Simulation summary

[r²SCAN] amorphous InGaZnO4 (cooled at 3 K/ps), Ga atom (bonded to 4 O; 3.75 Å from the defect) at an O vacancy (charge +2; the missing O was bonded to 3 In; nearest metals In at 2.2 Å, In at 2.3 Å, In at 2.4 Å, Zn at 2.8 Å and Ga at 3.4 Å) (remark: not checked against measurements; a learned potential made the glass; includes a lasting rearrangement of the glass; without the cell's charged background, about 0.2 eV higher per unit of positive charge; with the core hole its sign may differ): initial-state Ga 1s core-level binding energy shift relative to the Ga average in the defect-free film = 0.21 eV, initial-state chemical shift of the Ga 1s XPS binding energy from the same atom's defect-free value = 0.39 eV
[B2GP-PLYP-D3(BJ)//ωB97X-D3(BJ)] gas-phase dissociation GeCl(NMe2) → Ge(NMe2) + Cl (remark: not checked against measurements): bond dissociation energy at 0 K = 4.17 eV
[r²SCAN+rVV10] unsupported (011) nanosheet comprising 8 cationic layers of m-ZrO2 (P21/c), 1x2 slab supercell without adsorbates (remark: not checked against measurements): mean effective coordination number CN_eff for cation plane 1 from the top surface and its counterpart from the bottom surface = 5.2, mean effective coordination number CN_eff for cation plane 2 from the top surface and its counterpart from the bottom surface = 6.4, mean effective coordination number CN_eff for cation plane 3 from the top surface and its counterpart from the bottom surface = 6.8, mean effective coordination number CN_eff for cation plane 4 from the top surface and its counterpart from the bottom surface = 6.8
[HSE06-D3(BJ)//r²SCAN+rVV10] amorphous Al2O3 with 7.2 OH per nm², reaction O-H* + AlMe2(OiPr) → O-AlMe(OiPr)* + CH4 (AlMe2(OiPr) = isopropoxodimethylaluminium) at a full inhibitor layer of acetic acid (bound by AcOH + OH* → C2H3O2* + H2O; 5.4 per nm²), less one molecule per cell,, 1.11 nm² cell (remark: not checked against measurements; one patch of a glass that a learned potential made; the reference layer relaxed to a lower form; the slab has a lower form): apparent barrier (transition state vs. separated reactants) = -0.05 eV, transition-state energy relative to the adsorbed state = 1.57 eV, change in transition-state energy due to the inhibitor (inhibited − uninhibited, most favorable site on each) = 1.84 eV, energy change of reaction from isolated reactants to adsorbed products = -0.68 eV, reaction energy between isolated reactants and isolated products = -0.92 eV